First-principles data

amorphous InGaZnO$_4$ surface at a coverage of 6.9 OH per nm², N atom (bonded to 2 C and Zr, and to Ga of the surface; N-C 1.47 to 1.48 Å, N-Zr 2.26 Å, N-surface Ga 2.07 Å) of intact adsorbed ZrCp(NMe2)3, coverage = 0.86/nm2 / PBEsol ΔSCF on r2SCAN+rVV10 geometries (remark: its lab check passed, but had no case like this; one small patch, and a learned potential made the glass; the surface is metastable, as it has a lower form; at best metastable, as a reacted form is lower) / binding energy E$_b$ of the nitrogen 1s level with respect to the vacuum level of the surface without adsorbates (calibrated to one measured line): 403.87 eV